rhombohedral NaVSe2 (R-3m); r2SCAN+U and HSE06; ε_inf 7.69; ionic dielectric constant ε_ion 8.91; refractive index 2.77; birefringence δ 0.773; reflectivity below the band gap 0.221; electronic part of the polarisability (α_el) 14.0 Å³ per formula unit
tetragonal Li6CoO4 (P42/nmc); r2SCAN+U and HSE06; ε_inf 3.02; ionic dielectric constant ε_ion 5.47; refractive index 1.74; birefringence δ 0.040; reflectivity below the band gap 0.073; electronic part of the polarisability (α_el) 9.38 Å³ per formula unit